DFT results

| formula | symmetry | system | method | calculated E_gap [eV] | observed |
|---|---|---|---|---|---|
| RuCu3 | P4/mmm | +4.5% [110]/[001] shear strain | DFT-PBEsol | 0.00 | - |
| hexagonal Ag2O | P-3m1 | -2% [11-20] uniaxial strain | DFT-r2SCAN | 0.00 | unstrained Ag2O (Pn-3m): band gap = 1.2 eV (300 K) |
| Fe3Sn | Pm-3m | - | DFT-PBE | 0.00 | - |
| PbGe7 | I-42m | - | DFT-PBEsol | 0.00 | - |
| TiRuTe | F-43m | +1.5% biaxial strain in the (111) plane | DFT-PBEsol | 0.61 | - |
| beta-Si3N4 | P63/m | ε_biax = +2.4% in the (0001) plane, all other strains zero | revPBE+D3(BJ) | 4.28 | unstrained Si3N4 (amorphous): band gap = 5.0 eV (approximate value) |
| ScGaSi2O7 | C2 | - | PBE0 | 6.84 | - |
| ordered Ge0.625Si0.375 | R3m | - | LAK | 1.06 | - |